WRh2Ni in No. 139 by PBEsol => formation energy per atom -0.21 eV per atom
MoCoIr2 in No. 123 by r2SCAN => volume 13.5 A^3/atom